Simulation summary

Calculations on InLiGe2O6 in C2/c with the Bethe-Salpeter equation (on r2SCAN's bands) yield a binding energy of the lowest singlet exciton by the Bethe-Salpeter equation of 0.427 eV, a height of the lowest singlet exciton above the lowest triplet of 96.2 meV, a best-polarised oscillator strength of the first bright exciton of 2.0 per nm³, a total oscillator strength of the first bright exciton of 0.671 per nm³, a separation of the lowest singlet from the first that isn't dark of 0.000 meV and a height of the first bright exciton above the lowest singlet of 0.000 meV.